Calculated properties

wurtzite AlN (space group P63mc), Ge on Al's site next to a vacancy of N, charge -1, spin 1/2, about Cs symmetry, nucleus: N with 4 Al at 1.86 to 1.92 Å, 3.57 Å from the atom with the most spin, mean of 2 alike
functional: r²SCAN on HSE06 geometries
remark: this charge is never the stable one; in a test radical the isotropic part was over 25% off the all-electron value
isotropic hyperfine parameter A$_{iso}$ of ¹⁴N: 26.2 MHz
dipolar hyperfine coupling T of ¹⁴N (A∥ = A$_{iso}$ + 2T): 2.89 MHz

h-boron nitride, magnesium incorporated on the boron sublattice, at the measured lattice, charge +1, spin 1, about C3v symmetry, nucleus: N with 3 B at 1.44 to 1.45 Å, 2.42 Å from the atom with the most spin, mean of 6 alike
functional: PBEsol on HSE06 geometries
isotropic hyperfine parameter A$_{iso}$ of ¹⁴N: 2.95 MHz
dipolar hyperfine coupling T of ¹⁴N (A∥ = A$_{iso}$ + 2T): 1.25 MHz
e²Qq/h (¹⁴N): 0.29 MHz
net spin within the atom's Voronoi cell: 0.044 electrons